Computed values

Compound  Symmetry  Case  Theory  Remark  Result  lab value
BaSr3S4  Cmmm  -  DFT-HSE06  without LO-TO splitting  highest zone-center phonon 253 cm⁻¹  -
Zn5Se3STe  Cm  -  DFT-PBEsol  -  volume 22.7 Å³ per atom  -
β-MoSi2  P6_222, no. 180  -1.2% equibiaxial strain in (10-10)  DFT-PBEsol  -  energy relative to the unstrained cell 6.319 meV/atom; mean in-plane stress, positive in tension -6.492 GPa  -
CsMg4PAs2  P4/mmm  -  PET-MAD-S 1.6+D3(BJ) (machine-learned potential)  -  lowest optical phonon at the zone centre (negative if imaginary) 49.53 cm⁻¹; mean lattice thermal conductivity at 300 K 3.010 W/(m K); lattice thermal conductivity across the c axis at 300 K 3.939 W/(m K); lattice thermal conductivity along the c axis at 300 K 1.152 W/(m K); mean lattice thermal conductivity at 300 K with a single isotope of each element 3.069 W/(m K)  -
tetragonal Ag2BeGeSe4  I-42m, no. 121  -  DFT-PBEsol  -  elastic constant C44 26.77 GPa; highest zone-centre vibration of the computed cell 494.0 cm⁻¹; Poisson's ratio (Hill average) 0.353; longitudinal speed of sound in a polycrystal 3.954 km/s; transverse speed of sound in a polycrystal 1.883 km/s; elastic Debye temperature 223.5 K  -
rhombohedral Hg4MgS4Se  R3m, no. 160  -1.6% equibiaxial strain in (0001)  CHGNet 0.3.0 (machine-learned potential)  without LO-TO splitting  highest zone-center phonon 318 cm⁻¹  -
Au2PdCuIn2  P-4m2  -  SevenNet-l3i5 (machine-learned potential)  -  formation energy -0.11 eV per atom  -
tetragonal ZnMgO2  I4_1/amd, no. 141  at 7.5 GPa  DFT-PBEsol  without LO-TO splitting  highest zone-center phonon 526 cm⁻¹  -
cubic Pb2Rh  Fm-3m, no. 225  -  PBEsol+DMFT  -  calculated band gap 0.00 eV  Pb2Rh (C16, I4/mcm): band gap = 0 eV (a metal, no gap)
monoclinic SnCd2Cs2Te4  C2/m, no. 12  -  PET-MAD-S 1.6 (machine-learned potential)  -  bulk modulus 19 GPa  -
orthorhombic LiNaCl2  Amm2, no. 38  -  DFT-PBEsol  doubtful: the cell and its end members may not have kept one structure  energy of mixing from LiCl and NaCl in the P63/mmc structure 44.61 meV/atom  -
tetragonal AuMoHf2  P4/mmm, no. 123  -  DFT (LDA)  -  formation energy -0.41 eV per atom  -
tetragonal Al7AgLa2  P4mm, no. 99  -  DFT-HSE06  without LO-TO splitting  highest zone-center phonon 396 cm⁻¹  -
rhombohedral CdCN2  R-3m, no. 166  under +4.5% shear between [0001] and [11-20]  DFT-HSE06  without LO-TO splitting  highest zone-center phonon 2087 cm⁻¹  -
hexagonal AsTeCl  P6_3mc, no. 186  lattice fixed to that of AsSeCl  PBEsol+D3(BJ)  -  calculated smallest direct gap 1.177 eV  -
orthorhombic IrNbZr2  Ama2, no. 40  -  DFT-PBEsol  -  formation energy -0.44 eV per atom  -
monoclinic Hg4O2TeS  Cm, no. 8  -  MACE-MPA-0 (machine-learned potential)  doubtful: the cell and its end members may not have kept one structure  energy of mixing from Hg2OS and Hg2OTe in the Cm structure 4.111 meV/atom  -
monoclinic In5P3AsSb  Cm, no. 8  +2.25% equibiaxial strain in (001)  GFN1-xTB (tight binding)  -  volume 28.6 Å³ per atom  -
monoclinic Mo6Nb4TiZr  C2/m, no. 12  -  DFT-r2SCAN  -  mean distance from the Nb site to its 14 nearest neighbours 2.975 Å  -
Pb2Hg4Se3S3  P1  +1% biaxial strain in the (001) plane  PET-OMAD-S (machine-learned potential)  -  energy relative to the unstrained cell 0.209 meV/atom; mean in-plane stress, positive in tension 0.111 GPa  -
tetragonal AuAg9  P4/mmm, no. 123  -  EAM (force field)  -  lowest optical phonon at the zone centre (negative if imaginary) 30.68 cm⁻¹  -
rhombohedral Zn6CdSe7  R3m, no. 160  -  GAM  doubtful: it includes the strain energy of another functional's geometry  formation energy -0.50 eV per atom  -
monoclinic Al4GaInPd4  C2/m, no. 12  at 9 GPa  DFT-r2SCAN  -  volume 15.8 Å³ per atom  -
orthorhombic PbK2O3  Cmc2_1, no. 36  -  DFT-HSE06  -  calculated band gap 2.77 eV  -
tetragonal Ga2Ni2YC  P4/mmm, no. 123  -  HISS  -  density of states within about 0.2 eV of the Fermi level 0.289 states/eV per atom; shear modulus (Hill average) 84.81 GPa; Young's modulus (Hill average) 215.2 GPa; elastic constant C11 270.4 GPa; elastic constant C12 105.8 GPa; elastic constant C13 100.4 GPa  -
cubic AlWMo2  Fm-3m, no. 225  -  PET-OMAD-S (machine-learned potential)  -  lowest optical phonon at the zone centre (negative if imaginary) 145.3 cm⁻¹  -
tetragonal In3PdLa  I4mm, no. 107  -  MACE-MPA-0 (machine-learned potential)  -  shear modulus (Hill average) 16.65 GPa; Young's modulus (Hill average) 45.91 GPa; elastic constant C11 80.40 GPa; elastic constant C12 43.94 GPa; elastic constant C13 61.54 GPa; elastic constant C33 78.10 GPa  -
trigonal GeSi2  P-3m1, no. 164  at 0.5 GPa  DFT-r2SCAN  without LO-TO splitting  highest zone-center phonon 499 cm⁻¹  -
Sc3Co6AlIn2  C2/m  -  DFT-r2SCAN  without LO-TO splitting  highest zone-center phonon 323 cm⁻¹  -
tetragonal Ag2ICl  P4/mmm, no. 123  -  GFN1-xTB (tight binding)  -  volume 25.7 Å³ per atom  -
tetragonal CoCs2Cl5F  I4mm, no. 107  -  PBEsol+DMFT  -  largest lasting moment of a d shell in the paramagnet 1.088 μB; largest instantaneous moment of a d shell 1.611 μB  -
chalcopyrite LiInSe2  I-42d  -  DFT (LDA)  -  volume 24.9 Å³ per atom  -